DFT results

At the HSE06 level, Mn_Si in beta-Si3N4 in P63/m, No. 176 (charge -2, spin 5/2, about Cs symmetry, nucleus: Si with 4 N at 1.65 to 1.76 Å, 3.13 Å from the atom with the most spin, mean of 2 alike) (remark: the isotropic part lacks core polarization) shows an isotropic ²⁹Si hyperfine coupling a of -3.61 MHz and an axial ²⁹Si hyperfine coupling b (A∥ = a + 2b) of -0.48 MHz.
According to HSE06, Cu_Si in diamond cubic Si (charge +1, spin 1, about C3v symmetry, nucleus: Si with 4 Si at 2.35 to 2.38 Å, 5.87 Å from the atom with the most spin, mean of 3 alike) (remark: the ground state is unsure; the isotropic part lacks core polarization) has an isotropic ²⁹Si hyperfine coupling a of -5.26 MHz and an axial ²⁹Si hyperfine coupling b (A∥ = a + 2b) of -1.79 MHz.
At the PBEsol on HSE06 geometries level, Ge on Si's site next to a vacancy of C in 4H-SiC in P63mc (4H polytype, charge +1, spin 1/2, on the hexagonal site of Si and the quasi-cubic site of C, about Cs symmetry, nucleus: Si with 4 C at 1.87 to 1.88 Å, 3.07 Å from the atom with the most spin) (remark: the isotropic part lacks core polarization) shows an isotropic ²⁹Si hyperfine coupling a of -12.3 MHz and an axial ²⁹Si hyperfine coupling b (A∥ = a + 2b) of -1.41 MHz.
According to PBEsol on HSE06 geometries, interstitial Si in alpha-quartz SiO2 in P3221 (charge +3, spin 1/2, about C1 symmetry, nucleus: Si with 3 O at 1.58 to 1.78 Å and 1 Si at 2.61 Å, part of the defect and with the most spin) (remark: this charge is never the stable one; the isotropic part lacks core polarization) has an isotropic ²⁹Si hyperfine coupling a of -1812 MHz and an axial ²⁹Si hyperfine coupling b (A∥ = a + 2b) of -49.0 MHz.